Computed values

The Co_Ni defect in Fe₂PdNi (P4/mmm, tetragonal) (with 25% cobalt) was studied in GGA-PBEsol, where its D(E) averaged from about 0.4 eV below to about 0.4 eV above E_F equals 0.841 states/eV per atom, its spin polarization near E_F equals -42.40 %, its total magnetic moment per cell equals 26.41 Bohr magnetons and its maximum spin magnetic moment on a single atom equals 2.716 Bohr magnetons.
NbWS₄ (Cm, monoclinic) was studied in PBE+D3(BJ), where its D(E) averaged from about 0.2 eV below to about 0.2 eV above E_F equals 0.445 states/eV per atom.
CoPdAs (Pnma, orthorhombic) was studied in GGA-PBE, where its D(E) averaged from about 0.4 eV below to about 0.4 eV above E_F equals 0.484 states/eV per atom.
The (010) facet of Ti₅CN₄ (Immm, orthorhombic) (4.3 Å thick film) was studied in SevenNet-0 (machine-learned potential), where its surface energy γ equals 1.5 J m⁻².